Calculated properties

gaseous Ru(CH3O)F4 / r²SCAN-D4//ωB97X-D3(BJ) / doublet–quartet energy difference E(doublet) − E(quartet) 56.8 kJ/mol
gaseous IrF4I2 / r²SCAN-D4//ωB97X-D3(BJ) (remark: the doublet is spin-contaminated, so the true gap may be twice this; a species has a lower, rearranged form; strong spin-orbit coupling is left out) / doublet–quartet energy difference E(doublet) − E(quartet) 34.0 kJ/mol